Computed values

We ran PBEsol on ordered Mg0.5Zn0.5O (space group No. 141) (ε = +1% along [100], all other strain components zero) and found that its static dielectric constant ε0 is 16.6.